Computed values

crystal & symmetry & system & theory & cleavage energy [J/m^2] \\
\hline
tetragonal tin monoxide & - & two-dimensional (2D) nanosheet, 2 monolayers & PBE+D3(BJ) & 0.58 \\
monoclinic WMo$_2$S$_3$Se$_3$ & Cm, no. 8 & two-dimensional (2D) nanosheet, 2 monolayers & PBE+D3(BJ) & 0.56 \\
monoclinic InGaSe$_2$ & Cm, no. 8 & two-dimensional (2D) nanosheet, 3 monolayers & PBEsol+D3 & 0.65 \\
monoclinic Sb$_4$As$_3$Br$_3$ & C2/m, no. 12 & two-dimensional (2D) nanosheet, 2 monolayers & PBE+D3(BJ) & 0.38 \\